BSiAsN4 (R3, rhombohedral)
functional: PET-OMat-S (machine-learned potential)
formation energy per atom: -0.45 eV/atom

B5P2AsSb2 (Imm2, orthorhombic)
functional: PBEsol
longitudinal wave speed c_L in a polycrystal: 7.533 km/s
shear sound speed (polycrystalline): 4.759 km/s
Debye temperature derived from elastic moduli: 641.8 K

RuRhCo2Al4 (I4/mmm), -0.75% biaxial strain in the (001) plane
functional: PBEsol
calculated VBM–CBM gap: 0.00 eV

ordered Ba0.5Sr0.5CoO3 (P4/mmm, tetragonal), input structure in space group P4/mmm
functional: revTPSS
electronic DOS in a window of about ±0.2 eV centered on the Fermi energy: 0.716 states/eV per atom
near-E_F spin polarization: -74.35 %
maximum site-projected spin moment: 1.997 μ_B

C5H5NO3 (P-1, triclinic)
functional: LAK
remark: doubtful: it includes the strain energy of another functional's geometry
formation energy per atom: -0.44 eV/atom

Ca4RhAg3 (R-3m, rhombohedral)
functional: PET-MAD-S 1.6 (machine-learned potential)
Hill-averaged shear modulus G_H: 21.06 GPa
E_Hill: 55.28 GPa
elastic stiffness coefficient c11: 76.84 GPa
elastic stiffness coefficient c12: 36.62 GPa
elastic stiffness coefficient c13: 32.15 GPa
elastic stiffness coefficient c33: 87.04 GPa

MgV2O2F8 (C2/m, monoclinic), +2% biaxial strain parallel to (001)
functional: rev-vdW-DF2
E_strain: 1.970 meV atom⁻¹
mean biaxial stress (tension positive): 1.431 GPa

ordered MgSi0.25Ge0.75N2 (P-4, tetragonal)
functional: DD-r2SCANH
calculated smallest direct gap: 5.131 eV

InBPSb (P3m1, trigonal)
functional: r²SCAN
average volume per atom: 21.9 A^3/atom

MnRu8Pt2Pd (Amm2, orthorhombic)
functional: MACE-MPA-0 (machine-learned potential)
remark: not the ground state; without LO-TO splitting
ω_max(Γ): 187 cm^-1

ordered SrZn1.5Cd2.5 (P-4m2, tetragonal)
functional: PET-MAD-S 1.6 (machine-learned potential)
formation energy per atom: -0.27 eV/atom

MgSrO4 (C2/m, monoclinic), external pressure of 12 GPa
functional: r²SCAN
electron effective mass: 0.81 m₀

GaAl4BAs6 (P3m1, trigonal)
functional: PET-OMAD-S (machine-learned potential)
incompressibility: 73 GPa

PbB2Se4 (I422)
functional: r²SCAN
average volume per atom: 22.4 A^3/atom

HfPtGe (Pnma), +0.5% biaxial strain in the (010) plane
functional: optB88-vdW
calculated VBM–CBM gap: 0.00 eV

Lu2GeSe (R-3m, rhombohedral), at the lattice parameters of Lu2SiSe
functional: r²SCAN
elastic stiffness coefficient c33: 137.1 GPa
elastic stiffness coefficient c44: 64.35 GPa
Voigt-Reuss-Hill Poisson ratio ν_VRH: 0.221
longitudinal wave speed c_L in a polycrystal: 4.008 km/s
shear sound speed (polycrystalline): 2.398 km/s
Debye temperature derived from elastic moduli: 277.6 K

Te2PtS6 (C2/m, monoclinic)
functional: PET-MAD-S 1.6+D3(BJ) (machine-learned potential)
average volume per atom: 23.2 A^3/atom

GdCuSTe (R-3m, rhombohedral), +1% [0001] uniaxial strain, lateral dimensions fixed
functional: PBEsol
net spin moment: 1.75 Bohr magnetons per atom

CdFe3O4 (R-3m, rhombohedral)
functional: PBEsol+SOC
maximum site-projected spin moment: 3.441 μ_B
maximum absolute local orbital moment: 0.107 μ_B

FePd3Ag (Cmcm, orthorhombic)
functional: vdW-DF
electronic DOS in a window of about ±0.2 eV centered on the Fermi energy: 0.604 states/eV per atom
near-E_F spin polarization: -53.96 %
maximum site-projected spin moment: 3.284 μ_B

ordered Hf0.5Zr0.5O2 (P-4m2, tetragonal), -1.2% biaxial strain parallel to (001)
functional: PBEsol
(001) out-of-plane strain: 0.548 %

delafossite YCuO2 (R-3m)
functional: HSE06
average volume per atom: 15.3 A^3/atom

Ti6IrCu (I4/mmm, tetragonal)
functional: r²SCAN
electronic DOS in a window of about ±0.2 eV centered on the Fermi energy: 0.915 states/eV per atom

ScBr2I (P63/mmc)
functional: r²SCAN
density: 4.192 g cm⁻³
mean distance to the closest neighbouring atom: 2.955 Å
length of lattice vector a: 3.708 Å
unit cell dimension c: 22.07 Å
average of the 6 shortest interatomic distances from the Sc site: 2.704 Å